Computed values

Q: What does r2SCAN on r2SCAN+rVV10 geometries give for intact adsorbed NH3 on amorphous SiO2 with 4.1 OH groups/nm² (at a coverage of 0.69/nm²) (remark: one small patch, and a learned potential made the glass; the surface is metastable, as it has a lower form)?
A: The adsorbate-induced vacuum level shift relative to the adsorbate-free surface is -0.03 eV.

Q: What does r2SCAN on r2SCAN+rVV10 geometries give for the adsorbed product of the step O-H* + HfCl4 → O-HfCl3* + HCl on α-Al2O3 (0001) (hydroxylated, bridging OH: 15.3 nm⁻²) (at a coverage of 0.73/nm²) (remark: the product may have lower forms)?
A: The adsorbate-induced vacuum level shift relative to the adsorbate-free surface is 1.55 eV.

Task: estimate the r2SCAN on r2SCAN+rVV10 geometries result for intact adsorbed NH3 on amorphous HfO2 with 6.7 OH groups/nm² (at a coverage of 0.84/nm²) (remark: one small patch, and a learned potential made the glass).
Answer: adsorbate-induced vacuum level shift relative to the adsorbate-free surface -0.35 eV

Task: estimate the r2SCAN on r2SCAN+rVV10 geometries result for the adsorbed product of the step MoO2Cl2 → MoO2Cl* + Cl* on bare Si(100), with buckled dimers (p(2×2)) (coverage 0.85 per nm²) (remark: the product may have lower forms).
Answer: adsorbate-induced vacuum level shift relative to the adsorbate-free surface 0.31 eV

Task: estimate the r2SCAN on r2SCAN+rVV10 geometries result for reacted AlMe3 (split into Al (on N) and 3 × CH3 (on Si)) on clean (0001) surface of β-Si3N4 (at a coverage of 0.67/nm²) (remark: the surface is metastable, as it has a lower form; other products may be lower).
Answer: adsorbate-induced vacuum level shift relative to the adsorbate-free surface -0.51 eV